* Li5Sn (P6/mmm): r2SCAN, from the optical spectrum plasma energy of the free electrons 4.51 eV
* NaAlO2 (Pbca): r2SCAN, of the electrons alone, at long wavelengths refractive index 1.590, birefringence 0.001 [lab value: NaAlO2 (Pna21): refractive index 1.566 (at 589 nm)]
* Ca3HgO4 (C2/m), temperature: 300: Boltzmann equation in r2SCAN+rVV10 mean lattice thermal conductivity at 300 K by the Boltzmann equation in r2SCAN 9.96 W/(m K)
* B2 RuV (No. 221): r2SCAN+rVV10 density 9.46 g/cm³, cohesive energy 6.12 eV/atom, states at Fermi level 0.97 per eV per atom
* ScRh3B2 (P6/mmm): r2SCAN+rVV10 volume 12.5 Å³ per atom
* Mg2RhAl (F-43m): PBEsol density 4.71 g/cm³, states at Fermi level 0.40 per eV per atom
* LaKSiSe4 (No. 4): r2SCAN+rVV10 density-of-states mass of the electrons 2.23 mₑ, electron mass in the lightest direction 0.76 mₑ, electron mass in the heaviest direction 7.93 mₑ, electrons' distance to the next band at their edge 0.43 eV, density-of-states mass of the holes 1.95 mₑ, hole mass in the lightest direction 0.25 mₑ
* Ba2H2Te (No. 164): r2SCAN+rVV10 energy of formation -1.17 eV per atom